Computed values

formula; symmetry; theory; net moment [μB per atom]
cubic Al7 Fe16 Y6; Fm-3m, cubic; PBE; 0.86